Simulation summary

niobium palladium selenide (Nb2Pd3Se8) [Pbam, #55], Pd interstitial, in the growth limit that most favours this defect by r²SCAN with HSE06 band edges (remark: further charges may be stable) -> formation energy with Fermi level at valence band top (charge +1) 0.33 eV, formation energy with Fermi level at valence band top (charge 0) 0.52 eV
vanadium molybdenum oxide (VMoO5) [Cm, #8], neutral O vacancy, 2a site (0.92, 0, 0.62), O-rich conditions by r²SCAN+U -> formation energy 2.11 eV
Zn3BeTe4 [P-43m], Li on Be's site by r²SCAN+rVV10 with HSE06 band edges -> transition level above valence band (0/-1) 0.10 eV, transition level below conduction band (0/-1) 2.68 eV
Ga2TeS4 [I4/m, #87], Br-for-S substitution, in the growth limit that most favours this defect by r²SCAN+rVV10 with HSE06 band edges (remark: further charges may be stable) -> formation energy with Fermi level in mid gap 1.74 eV
monoclinic Ga2S3, Zn-for-Ga substitution, on the 4a site, fractional coordinates 0.16, 0.4, 0.49 by r²SCAN with HSE06 band edges (remark: further charges may be stable) -> unpaired electrons (charge 0) 1, unpaired electrons (charge -1) 0.00
Mg3P2 [Ia-3], Cu on Mg's site by r²SCAN with HSE06 band edges -> transition level above valence band (0/-1) 0.96 eV, transition level below conduction band (0/-1) 1.28 eV
wurtzite AlN [P63mc], B on Al's site next to Ge on Al's site by DFT-r2SCAN -> metastable transition level above valence band (+1/0) 4.23 eV, metastable transition level above valence band (0/-1) 3.50 eV
HoIn3 intermetallic [Pm-3m, #221], (110)-oriented surface, top layer 2 In, then HoIn by DFT-r2SCAN -> work function 4.05 eV
eulytine-type Bi4Ge3O12, Ni-for-Ge substitution, in the growth limit that most favours this defect by r²SCAN with HSE06 band edges (remark: further charges may be stable) -> formation energy with Fermi level at valence band top (charge +1) 1.39 eV, formation energy with Fermi level at valence band top (charge 0) 2.10 eV, formation energy with Fermi level at valence band top (charge -1) 3.33 eV, formation energy with Fermi level at valence band top (charge -2) 5.89 eV, formation energy with Fermi level at valence band top (charge -3) 10.26 eV, formation energy with Fermi level at valence band top (charge -4) 14.93 eV
rutile SnO2 [P4_2/mnm, #136], N-for-O substitution complexed with a Ga-for-Sn substitution by PBE0 (remark: Ga_Sn–N_O(+4) may not be converged; Ga_Sn–N_O(+3) has rearranged away from the named sites) -> transition level above valence band (+4/+3) 1.66 eV
Ba2Ti6O13 [C2/m], (20-1) surface, ending in O over O and Ba by r²SCAN+U -> surface energy 0.84 J/m2
palladium selenide (Pd7Se2) [P2_1/c, #14], dilute Mn solute by DFT-r2SCAN (remark: it replaces Pd; with a chemical potential of -0.02 eV for the replaced atom) -> heat of solution from its element -0.73 eV